First-principles data

Al2PAs [No. 160], (11-20) in-plane biaxial strain of -2.4%; PBE+D3(BJ); volume 20.8 Å³ per atom